Computed values

* SiH2Br2_ad → SiHBr2_ad + H_ad on TiSi2(021) (C49 phase, Si termination, axes b > c > a): harmonic transition-state theory on optB88-vdW//rev-vdW-DF2 (remark: the same calculation in rev-vdW-DF2 missed its lab check on barriers; DFT didn't follow the whole path) log10 of the forward rate constant in s⁻¹ (200 °C) 9.8, log10 of the forward rate constant in s⁻¹ (300 °C) 10.1, log10 of the forward rate constant in s⁻¹ (400 °C) 10.3, log10 of the backward rate constant in s⁻¹ (300 °C, per site at unit coverages) 2.5, log10 of the reaction probability per collision from the gas (300 °C) -2.3
* 3C-carborundum [F-43m], phosphorus in an interstitial position (P_i): DFT-r2SCAN (remark: the spin is unsure; a lower state may be missing) unpaired electrons (charge +2) 1, unpaired electrons (charge 0) 1, local moment on the P atom (charge +2, in its PAW sphere) -0.01 μB, local moment on the P atom (charge 0, in its PAW sphere) 0.00 μB
* elemental silicon-I, substitutional zinc impurity (Zn_Si), spin magnetic moments of 1 and 0 μB in charge states -1 and -2, respectively: DFT-r2SCAN (remark: the carrier changes its orbital on the way; this level is far from its measurements; such barriers missed their lab check, and real ones can be far lower) classical capture barrier from the configuration-coordinate curves (electron capture at charge -1) 0.13 eV, Marcus capture barrier (electron capture at charge -1) 0.30 eV, Marcus capture barrier (hole capture at charge -2) 0.76 eV
* amorphous HfO2 with a surface OH density of 6.7 nm⁻², C atom (bonded to 2 H, C and Al; one of 3 alike) of intact adsorbed AlEt3, coverage = 0.84/nm2: PBEsol ΔSCF on r²SCAN+rVV10 geometries (remark: its lab check passed, but had no case like this; one small patch, and a learned potential made the glass) core-level C 1s binding energy (from the vacuum level of the adsorbate-free surface, calibrated to one measured line) 287.56 eV
* NiSi2 (nickel disilicide) [Fm-3m], randomly distributed Ni_Si substitutional defects, c = 5.8/100 per lattice site, or 9% relative to Si sites only: LDA on PBEsol geometries density of states at the Fermi level 0.29 states/(eV atom)
* defect complex of an oxygen vacancy and an added hydrogen atom near the a-HfO2/a-In3GaZn2O8 heterointerface, a-In3GaZn2O8 side of interface 2, d = 0.5 Å: DFT-r2SCAN (remark: one site in one model; the defect moves or rebonds away from this site; a lower structure may be missing; the passivant doesn't stay bonded at the defect; includes a wider rearrangement of the stack; not checked against measurements) binding energy (positive if bound) relative to interstitial H 6.3 Å into the amorphous In3GaZn2O8 (Fermi level at the VBM of amorphous In3GaZn2O8) -0.16 eV, binding energy (positive if bound) relative to interstitial H 6.3 Å into the amorphous In3GaZn2O8 (Fermi level at mid-gap of amorphous In3GaZn2O8) -0.16 eV, binding energy (positive if bound) relative to interstitial H 6.3 Å into the amorphous In3GaZn2O8 (Fermi level at the CBM of amorphous In3GaZn2O8) -0.16 eV
* reaction Cu(dmap)2* + O* → Cu(CH3N(CH3)CH2C(CH3)O)(dmap)* + OH* on Cu(111), dmap: 1-dimethylamino-2-propoxide: r²SCAN+rVV10//rev-vdW-DF2 (remark: this method puts whole depositions too far uphill) reaction energy (each species adsorbed separately) -0.42 eV
* amorphous-phase InGaZnO4, O atom (bonded to 1 In, 1 Ga and 2 Zn; 2.50 Å from the defect) at an O vacancy holding one H (charge +1; as H on metal; the missing O was bonded to 3 In and 1 Zn; nearest metals Zn at 2.1 Å, In at 2.1 Å, In at 2.6 Å, In at 2.8 Å and Ga at 3.0 Å): DFT-r2SCAN (remark: such values missed their lab check; a learned potential made the glass; the structure isn't a minimum in HSE06; the sign means little, as η is near 1) quadrupole coupling C_Q of ¹⁷O 2.71 MHz, field-gradient asymmetry η 0.99